Calculated properties

Within HISS, Ba2SnBi2(100) (No. 36) (slab thickness = 4.7 Å) is found to have an E_vac − E_CBM of 2.61 eV.
Within HSE06, ordered Ba0.5Ca0.5O(010) (No. 62) (slab thickness = 7.3 Å) is found to have an E_vac − E_CBM of 1.04 eV.
Within GGA-PBEsol, CuPt-ordered In0.5Ga0.5Sb(11-20) (No. 160) (slab thickness = 4.5 Å) is found to have an E_vac − E_CBM of 3.85 eV.
Within HSE06, ordered K0.5Na0.5CuTe(11-20) (No. 164) (slab thickness = 11.0 Å) is found to have an E_vac − E_CBM of 2.56 eV.